Simulation summary

transition state for gas-phase addition of HCl to MoO2F2 to form MoO(OH)ClF2, on the singlet potential energy surface by ωB97X-D3(BJ) → H···Cl separation in the bond undergoing cleavage 1.62 angstrom, Mayer bond order of the breaking H–Cl bond 0.43, length of the forming Mo–Cl bond 2.70 angstrom, MBO(Mo···Cl) for the bond being formed 0.55, length of the forming H–O bond 1.18 angstrom, MBO(H···O) for the bond being formed 0.48
amorphous In-Ga-Zn oxide (In:Ga:Zn = 1:3:6), Ga atom (bonded to 4 O; 3.73 Å from the defect) at an O vacancy holding two H (charge +2; as one H on metal and a hydroxyl; the missing O was bonded to 1 Ga and 3 Zn; nearest metals Ga at 1.8 Å, Zn at 2.1 Å, Zn at 2.3 Å, Zn at 2.8 Å and Zn at 3.3 Å) by LAK on r2SCAN geometries (remark: such values missed their lab check; a learned potential made the glass; the structure isn't a minimum in HSE06) → NQCC C_Q for Ga-71 11.0 MHz
non-crystalline In-Ga oxide of metal composition In:Ga = 3:1, metal with a share of the trapped electrons at an O vacancy holding one H (charge -1; with two electrons trapped on metals) by HSE06 ΔSCF on r2SCAN geometries (remark: not checked against measurements; a learned potential made the glass; most sites may ionize in a larger cell; most sites are probably less stable than at charge +1) → Ga 2p binding energy shift scatter (1σ, 6 sites where the selected atom is Ga) 0.28 eV
graphene with an adsorbed Ni_4 cluster, without surface reaction by rev-vdW-DF2 (remark: the same calculation in r2SCAN+rVV10 missed its lab check) → energy of the heaped or upright form less the flat-lying form -0.82 eV
4H-SiC (P63mc), Cl on C's site, 4H polytype, charge 0, spin 1/2, on the hexagonal site of C, about Cs symmetry, nucleus: C with 4 Si at 1.88 to 1.89 Å, 4.38 Å from the atom with the most spin, mean of 2 alike by r2SCAN on HSE06 geometries (remark: in a test radical the isotropic part was over 25% off the all-electron value) → carbon-13 contact hyperfine coupling 20.8 MHz, b(¹³C) (where A∥ = a + 2b) 1.55 MHz
the reaction Cu(hfac)(vtms)* → Cu(hfac)* + vtms* on Al-terminated θ-CuAl2(001) precovered with 15.9 Al per nm², 1.83 nm² cell, hfac: hexafluoroacetylacetonate, vtms: vinyltrimethylsilane, SiC5H12 by r2SCAN+rVV10//rev-vdW-DF2 (remark: the same calculation in rev-vdW-DF2 missed its lab check on clean surfaces' barriers; the surface itself rearranges; a bond is so stretched that an adsorbate may be little more than its pieces; an adsorbed state may be short-lived; it may split as it lands; only an estimate, as no saddle converged; further bonds break past the saddle) → intrinsic activation energy of the surface step, from the adsorbed reactant 0.29 eV
SiO2 film on the Si(001) substrate in model 2, Si atom (bonded to 1 O at 1.64 Å, 1 H at 1.65 Å and 2 Si at 2.33 to 2.35 Å; bonded to the added H; 2.8 Å into the Si from the interface) at an O vacancy with added H (charge +1; 1.3 Å into the Si from the interface) in a stack by r2SCAN ΔSCF on HSE06 geometries (remark: atoms' shifts narrowly missed their lab check; one small model of the interface; the frozen core made Si's shifts 12% too large in test molecules) → ΔBE (Si 2p, same atom, with defect minus without) 0.98 eV
zinc-blende BP (F-43m, cubic), substitutional cobalt on the boron site (CoB), defect charge +1, spin moment 1 μB, phonon-electron scattering not included by HSE06 (partly with r2SCAN force constants) + T-matrix and Boltzmann transport (remark: the same calculation in r2SCAN missed its lab check on dopants that give free carriers; leaves out scattering by the defect's spin or reorientation; rough, as its spin state depends on the k-points) → lattice thermal conductivity (LTC) with 1 × 10^17 defects/cm^3 at T = 300 K 523 W/(m·K), lattice thermal conductivity (LTC) with 1 × 10^18 defects/cm^3 at T = 300 K 456 W/(m·K), kL (300 K, defect conc. 1e19 cm⁻³) 279 W/(m·K), lattice thermal conductivity (LTC) with 1 × 10^20 defects/cm^3 at T = 300 K 99.9 W/(m·K)